{"formula": "In-Ga-O in the amorphous phase (In:Ga at. ratio 3:1)", "case": "O atom (bonded to 1 In and 2 Ga; 3.82 Å from the defect) at interstitial H (charge +1; as a hydroxyl; nearest metals Ga at 2.5 Å, In at 2.7 Å, Ga at 2.9 Å, Ga at 3.2 Å and In at 3.2 Å)", "xc": "HSE06 on r²SCAN geometries", "remark": "such values missed their lab check; a learned potential made the glass", "NQCC C_Q for ¹⁷O [MHz]": 6.31}